Calculated properties

ordered Mg0.5Cd0.25Zn0.25O (P3m1, #156), +3.6% equibiaxial strain in (11-20), other strain components zero | DFT-PBE (remark: doubtful) | mean electronic relative permittivity: 4.563 | long-wavelength refractive index (mean over directions): 2.136
iron cobalt silicide FeCoSi (P-3m1, #164) | DFT-PBE | lattice constant a: 3.945 Å | lattice constant c: 4.867 Å | density: 7.231 g/cm³ | mean distance to the nearest neighbour: 2.400 Å | shortest distance from Si to its first shell of neighbours: 2.383 Å | longest distance from Si to its first shell of neighbours: 2.877 Å
Pd2Cu (Cmcm), at 8 GPa | vdW-DF-C09 | density of states within about 0.2 eV of the Fermi level: 0.891 states/eV per atom
barium hafnium titanium oxide Ba3HfTi2O9 (Pmm2, #25), uniaxially strained by +1.6% along [010] | B3LYP | computed band gap: 3.87 eV
Ti-V-Mo compound TiV4Mo (F-43m, #216) | PET-OMAD-S (machine-learned potential) | lowest optical phonon at the zone centre (negative if imaginary): 146.2 cm⁻¹
VPt2Se4Te2 (C2/m, #12), uniaxially strained by +0.8% along [010] | PBE+D3(BJ) | density of states within about 0.2 eV of the Fermi level: 0.556 states/eV per atom | spin polarisation near the Fermi level: 60.57 % | largest spin moment on one atom: 1.536 μB | energy relative to the unstrained cell: 0.361 meV/atom | uniaxial stress, positive in tension: 0.644 GPa
Zr-W compound ZrW2 (Fd-3m, #227), (001) plane strained biaxially by -1.2% | DFT (LDA) | computed band gap: 0.00 eV [lab value: unstrained ZrW2 (Fd-3m): band gap = 0 eV (a metal, no gap)]
hafnium vanadium carbide Hf2VC3 (C2/m, #12), uniaxially strained by +2% along [010] | DFT-PBE | longest distance from V to its first shell of neighbours: 2.224 Å | mean transverse strain: -0.409 %
La2FeScO6 (P4/mmm), at 10 GPa | DFT-HSE06 | net moment: 0.30 μB per atom
ordered Hf0.5Ti0.5O2 (P-4m2, #115) | DFT-r2SCAN (remark: doubtful) | mean electron mass: 1.19 electron masses
ordered Y3In0.5Al0.5N4 (C2/m, #12), uniaxially strained by +1.5% along [100] | PET-OMAD-S (machine-learned potential) | energy relative to the unstrained cell: 2.567 meV/atom | uniaxial stress, positive in tension: 4.143 GPa
ordered In0.5Ga0.5S0.5Se0.5, two-dimensional (2D) nanosheet, under an in-plane biaxial strain of +1.5% | DFT (LDA) | energy relative to the unstrained cell: 3.221 meV/atom | mean in-plane stress, positive in tension: 1.273 N/m
zinc arsenide Zn3As2 (Pn-3m, #224), pressurized to 6 GPa | PW91 (remark: doubtful) | density of states within about 0.2 eV of the Fermi level: 0.149 states/eV per atom
wurtzite AlN, (0001) plane strained biaxially by +1.5% | HSE06@PBE | computed smallest direct gap: 5.274 eV [lab value: unstrained AlN (wurtzite, P63mc): band gap = 6.2 eV (300 K, direct)]
cubic K2SnBr6 (Fm-3m), on the lattice of K2SeBr6 | DFT-PBEsol (remark: doubtful) | hole mass (harmonic mean over directions): 0.938 m_e
Co (Fd-3m, #227) | EAM (force field) | shear modulus (Hill average): 74.59 GPa | Young's modulus (Hill average): 198.9 GPa | energy relative to the hcp structure: 273.5 meV/atom [lab value: Co (P63/mmc): shear modulus = 75 GPa; Co (α (hexagonal), P63/mmc): Young's modulus = 215 GPa (293 K)]